Simulation summary

Ge5Si3 [R3m], +2.4% uniaxial strain along [11-20], other dimensions held by HSEsol => lowest zone-centre optic mode frequency (negative when imaginary) 62.57 cm-1
hexagonal TeAsCl [No. 186], +2.4% axial strain along [1-100] at fixed cross-section by HSE06+D3 => computed band gap 1.70 eV